Computed values

Crystal, Case, Method, Remark, Preferred charge state in the p-type limit (Fermi level at the Si₀.₅Ge₀.₅ VBM) [e], Most stable defect charge when the Fermi energy is at the bottom of the Si₀.₅Ge₀.₅ conduction band [e]
Ge monovacancy in the vicinity of the Si₀.₅Ge₀.₅(001)/SiO₂ interface with Si₀.₅Ge₀.₅ epitaxially strained to Si, "6.2 Å from interface 2 on the Si₀.₅Ge₀.₅ side, at a site with 2 Ge and 2 Si nearest neighbours", TASK, one site in one model; shallow levels aren't counted, 0.00, -2
near-interface V_Si for HfO₂/SiO₂ on Si₀.₅Ge₀.₅(001) with the in-plane lattice constant of Si, "IF 1, upper (001) Si₀.₅Ge₀.₅ face against SiO₂, depth 7.4 Å in Si₀.₅Ge₀.₅, NN: 4 Si", r²SCAN, one site in one model; shallow levels aren't counted; the defect moves or rebonds away from this site; its rebonding leaves an atom further out short of a bond, 1, -2